formula; space group; system; functional; remark; result; experiment
LaY3Zr4O14; R-3m; -; PW91; doubtful: it includes the strain energy of another functional's geometry; heat of formation -3.60 eV/atom; -
TiAs2; Pnnm; (010) surface plane, 3.3 Å thick layer; LDA; doubtful: it includes the strain energy of another functional's geometry; surface formation energy 1.15 J m-2; -
LuF3; P-3m1; (11-20) surface plane, 7.7 Å thick layer; GGA-PBEsol; -; VBM depth below vacuum 8.75 eV; -
rhombohedral Al4C3; -; Al-site Zn (Zn_Al) (site 1 of 2), 1 of 16 replaced; LDA; -; "calculated widest DOS gap near the Fermi level EF 1.034 eV; calculated electronic gap between occupied and empty levels 0.000 eV"; undoped Al4C3 (R-3m): band gap 3.0 eV (approximate value)
CoAlO3; R-3; (10-11) surface plane, 7.9 Å thick layer; GGA-PBE; -; VBM depth below vacuum 5.81 eV; -
4H-SiC; -; (10-10) surface plane, 5.3 Å slab, dangling bonds saturated with H; rev-vdW-DF2; -; VBM depth below vacuum 5.31 eV; -
HfP; Fm-3m; (001) surface plane, 13.1 Å thick layer; PET-OMAD-S (machine-learned potential); -; surface formation energy 0.80 J m-2; -
Hf2ZrS5Se; Cm; 2D sheet, 1 layer thick; PET-OMat-S+D3(BJ) (machine-learned potential); -; cleavage energy 0.41 J m-2; -
MgZnSnSiO6; R3; -; LDA; doubtful: it includes the strain energy of another functional's geometry; enthalpy of mixing ΔH_mix from the R3 end members Zn2SnSiO6 and Mg2SnSiO6 -4.753 meV atom⁻¹; -
AsP; -; neutral As antisite on the P site (As_P) (site 3 of 3) in a sheet, periodic cell with 36 atoms; HSE; -; E_vac − E_CBM 3.70 eV; -
Rb2SbBr6; Fm-3m; neutral C at an interstitial site (C_i), 36-atom simulation cell, with respect to the elemental phases; GGA-PBEsol; -; E_f 3.55 eV; -
WMoS2Se2; Pm; S-site P (P_S) (site 2 of 4), x_P = 25%; LDA; -; calculated electronic gap between occupied and empty levels 0.000 eV; -